Computed values

| Compound | System | Method | Remark | Relative weight of the specified vibration in the band [%] |
|---|---|---|---|---|
| bare Ge(001) slab with the (2×1) reconstruction | band of the wag of SiH2 bonded to Ge and Si (mixed with the twist of SiH2 bonded to Ge and Si; rock of SiH3 bonded to Si; one mode per cell) at the reacting site after the step Si2H6(g) → Si2H5* + H* (at neighbouring atoms of two dimers in one row (bare Ge and bare Ge)), 2.6 nm² surface cell | r²SCAN+rVV10 | the product may have lower forms | 61 |